Simulation summary

RPA@r2SCAN run on hexagonal ordered VRhGa₀.₅Al₀.₅ (space group P6̄m2, hexagonal) finished: E_form = -0.56 eV/atom
DFT-HSE06 run on monoclinic Li₂Na₂O₂S₂Zr (space group C2/m, monoclinic) finished: E_form = -1.91 eV/atom
SG4 run on tetragonal CSe₂ (space group P4₂/mnm, tetragonal), P41212 before optimization (remark: doubtful: it includes the strain energy of another functional's geometry) finished: E_form = 0.81 eV/atom
RPA@r2SCAN run on hexagonal S₄TiW (space group P6̄m2, hexagonal) (remark: doubtful: it includes the strain energy of another functional's geometry) finished: E_form = -1.14 eV/atom
optB88-vdW run on hexagonal Cu₆InPt (space group P6̄m2, hexagonal) (remark: doubtful: it includes the strain energy of another functional's geometry) finished: E_form = -0.03 eV/atom
rev-vdW-DF2 run on triclinic Cl₄CuGa (space group P1̄, triclinic) finished: E_form = -1.03 eV/atom
DFT-HSE06 run on monoclinic CdHg₃S₃Se₃Zn₂ (space group Cm, monoclinic) finished: E_form = -0.53 eV/atom
DFT-r2SCAN run on hexagonal Mn₃Se₄ (space group P6₃/m, hexagonal) (remark: doubtful: it includes the strain energy of another functional's geometry) finished: E_form = -0.55 eV/atom
DFT-PBEsol run on orthorhombic ordered LaScHf₀.₅Zr₀.₅Pt₂ (space group C222, orthorhombic) finished: E_form = -0.94 eV/atom
r2SCAN+rVV10 run on tetragonal Al₆MoNb (space group P4/mmm, tetragonal) finished: E_form = -0.39 eV/atom
DFT-r2SCAN run on SrIr2In9 (space group P6/mmm) finished: E_form = -0.34 eV/atom
DFT-r2SCAN run on MgTa2B6 (space group P6/mmm) finished: E_form = -0.60 eV/atom